Calculated properties

an orthorhombic Ca<sub>2</sub>Sn(100) slab was studied in DFT-r2SCAN, where its surface formation energy equals 0.67 J m-2. CdAlSbTe (R3m) (temperature: 600, bands: hse06, doping: 19) was studied in r2SCAN's bands fitted to HSE06's (with spin-orbit coupling), where its HSE06+SOC band gap of the bands used (negative for band overlap) equals 1.74 eV. Within r2SCAN+rVV10, a Cd<sub>2</sub>SiS<sub>4</sub>(001) slab (I-4) is found to have a surface formation energy of 0.64 J m-2. thortveitite-type In<sub>2</sub>Ge<sub>2</sub>O<sub>7</sub> was studied in HSE06, of the electrons alone, at long wavelengths, where its Δn equals 0.052 and its optical refractive index equals 1.839. Within r2SCAN+U, a Mg<sub>3</sub>VO<sub>4</sub>(121) slab (P2/c) is found to have a surface formation energy of 1.17 J m-2. ZrNb<sub>3</sub>Al<sub>2</sub>C<sub>2</sub> (P3m1) was studied in DFT-r2SCAN, where its modulus of elasticity in shear equals 116 GPa and its Young's modulus equals 283 GPa. monoclinic Cu<sub>2</sub>SiS<sub>3</sub> (Cc) was studied in DFT-r2SCAN, where its calculated density equals 3.99 g/cc, its formation energy ΔE<sub>cp</sub> relative to the most competing phases equals 6 meV per atom and its crystal binding energy relative to isolated atoms equals 4.10 eV/atom. Experiment gives Cu2SiS3 (Cc) a density of 3.63 g/cm³ (low-temperature). Within DFT-HSE06, Ag<sub>2</sub>MgSnS<sub>4</sub> (P-42m) is found to have a calculated smallest direct gap of 1.59 eV.